Calculated properties

According to LDA, NpPd₂Ge₂ in I4/mmm has a net spin moment of 0.76 Bohr magnetons per atom.
At the PBEsol level, the (010) surface of Fe4Co3PtNi2 in Amm2 (7.2 Å film) shows a net spin moment of 1.80 Bohr magnetons per atom.
According to HSE06, a slab model of the (110) surface of PtHg (ca. 8 Å thick, outermost mercury exchanged for manganese) has a net spin moment of 1.25 Bohr magnetons per atom.
According to PBEsol, the (110) surface of Sc₅Co₄Sn in P4/mmm (8.7 Å slab) (remark: doubtful) has a net spin moment of 0.03 Bohr magnetons per atom.
At the HSE06 level, the (001) surface of EuPtGe in P2₁3 (6.5 Å slab) shows a net spin moment of 2.41 Bohr magnetons per atom.
At the PBEsol+SOC level, NdCoAsO in P4/nmm shows a net spin moment of 0.68 Bohr magnetons per atom.
At the HISS level, the (110) surface of Co₃Pt₄Cu in P4/mmm (5.7 Å slab) (remark: doubtful: the cells may be in different spin or electronic states, so their differences needn't come from the stated change) shows a net spin moment of 1.09 Bohr magnetons per atom.
According to rVV10, an atomically thin sheet of VP₂S₆ in R3 (2 monolayers) has a net spin moment of 0.11 Bohr magnetons per atom.
At the PBEsol level, the (101̄0) surface of Co₃AuSn₂ in P3̄m1 (14.9 Å slab) shows a net spin moment of 0.37 Bohr magnetons per atom.
At the r²SCAN+SOC level, the (001) surface of TiTaO4 in P2/c (5.0 Å film) shows a net spin moment of 0.17 Bohr magnetons per atom.
According to PBEsol, Co₂PtCu₄ in P1 has a net spin moment of 0.48 Bohr magnetons per atom.
According to PBEsol, the (110) surface of Cs₂NaTiF₆ in Fm3̄m (6.2 Å slab) has a net spin moment of 0.10 Bohr magnetons per atom.
According to PBEsol, YbFe₂ in P6₃/mmc (remark: doubtful) has a net spin moment of 0.94 Bohr magnetons per atom.
According to HISS, a (010) film of Fe2PVO7 (about 8 Å thick ({11-20} on the underlying hexagonal axes), with Se for the outermost O) has a net spin moment of 0.73 Bohr magnetons per atom.
At the r²SCAN+rVV10 level, Co₂Ni₃ in R3̄m shows a net spin moment of 1.16 Bohr magnetons per atom.
At the r2SCAN level, the (001) surface of CrPd₂Au₆ in C2/m (6.1 Å slab) (remark: not the ground state) shows a net spin moment of 0.45 Bohr magnetons per atom.
According to PBEsol+SOC, Mn₃Co₂Te₆ in R3̄ has a net spin moment of 0.81 Bohr magnetons per atom.
At the HISS level, V₆AlSn in Pm3̄ shows a net spin moment of 0.36 Bohr magnetons per atom.
At the rev-vdW-DF2 level, an atomically thin sheet of Sr₂FeO₃Br in P4/nmm (1-layer slab) shows a net spin moment of 0.60 Bohr magnetons per atom.
At the HSE06 level, the (001) surface of inverse trirutile Cr₂TeO₆ (18.3 Å slab) (remark: doubtful: the cell's symmetry or starting geometry may have kept it from a lower structure) shows a net spin moment of 0.56 Bohr magnetons per atom.
According to optPBE-vdW, the (001) surface of neptunium monoarsenide in Fm3̄m (14.3 Å slab) (remark: doubtful: the cell isn't fully relaxed) has a net spin moment of 1.95 Bohr magnetons per atom.
At the r2SCAN level, Ir₃Co₄ in I4/mmm shows a net spin moment of 1.30 Bohr magnetons per atom.
At the optB86b-vdW level, MnSnSe₄ in C2/m shows a net spin moment of 0.48 Bohr magnetons per atom.
According to MGGAC, the (010) surface of Ga₂V₂O₇ in C2/m (12.8 Å slab) has a net spin moment of 0.18 Bohr magnetons per atom.